Simulation summary

I2Pt in P2_1/c, No. 14, temperature: 300, doping: 18 by r2SCAN => conductivity effective mass m_c* at an electron concentration of 10¹⁸ cm⁻³ and 300 K 0.48 m₀, electron complexity factor at n = 10¹⁸ cm⁻³ and T = 300 K 2.5, n-type PF_max (best axis, 300 K, τ = 10 fs) 11.8 μW/(cm K²), hole conductivity effective mass at p = 10¹⁸ cm⁻³ and 300 K 1.45 m₀, N_v*K* (p = 10¹⁸ cm⁻³, T = 300 K) 1.7, peak thermoelectric power factor (PF) for holes along the most favourable axis at 300 K with a constant relaxation time of 10 fs 18.7 μW/(cm K²)